Calculated properties

r2SCAN+rVV10 predicts that a free-standing (-111) film of 6 cation layers cut from monoclinic (P21/c) Hf0.5Zr0.5O2 (Hf and Zr in alternate planes, bare, doped with 1 Sr for Hf and 1 O vacancy per 44 Å² cell, dopants in the outermost cation layer) (remark: not checked against measurements) has an average effective coordination number of Sr of 5.0, an average bond length d_avg at the Sr site of 2.433 angstrom, an average q_Bader(Sr) of 1.64 e, a minimum Sr–oxygen vacancy separation of 1.92 angstrom and a mean change in the vectors of bonds distant from the dopant sites of 0.00 angstrom.